Ta2NbC3 (space group P-3m1, #164)
functional: PBEsol
remark: without LO-TO splitting
top optical phonon: 669 cm-1

MoReS4 (space group Pmmn, #59)
functional: PBE+D3(BJ)
remark: without LO-TO splitting
top optical phonon: 403 cm-1